Calculated properties

When Rh migration by the interstitial mechanism in TaN (space group P-62m) is calculated with RPBE on r2SCAN geometries (remark: not checked against measurements; may not be converged with the cell's size), the solution energy at the highest saddle point, relative to bulk Rh is 9.29 eV. When In diffusing interstitially in molybdenum silicide (MoSi2) (space group I4/mmm, tetragonal) is calculated with PBEsol on r2SCAN geometries (remark: not checked against measurements; may not be converged with the cell's size; a lower, disordered structure isn't counted), the solution energy at the highest saddle point, relative to bulk In is 9.18 eV. When Li migration by the interstitial mechanism in TiB2 (space group P6/mmm) is calculated with PBEsol on r2SCAN geometries (remark: not checked against measurements; may not be converged with the cell's size), the solution energy at the highest saddle point, relative to bulk Li is 6.63 eV. When Rh diffusing interstitially in hafnium boride (HfB2) (space group P6/mmm, hexagonal) is calculated with DFT-r2SCAN (remark: not checked against measurements; may not be converged with the cell's size), the solution energy at the highest saddle point, relative to bulk Rh is 11.19 eV. When Ir diffusing interstitially in Ta (space group P42/mnm, tetragonal) is calculated with optB86b-vdW on r2SCAN geometries (remark: not checked against measurements), the solution energy at the highest saddle point, relative to bulk Ir is 2.43 eV. When Pd migration by the interstitial mechanism in WSi2 (space group I4/mmm) is calculated with PBEsol on r2SCAN geometries (remark: not checked against measurements; may not be converged with the cell's size), the solution energy at the highest saddle point, relative to bulk Pd is 7.57 eV. When vanadium diffusing interstitially in molybdenum nitride (Mo2N) (space group I41/amd, tetragonal) is calculated with optB86b-vdW on r2SCAN geometries (remark: not checked against measurements; the host's order may not be its lowest; the perfect host can distort, which makes this less sure), the solution energy at the highest saddle point, relative to bulk V is 4.57 eV.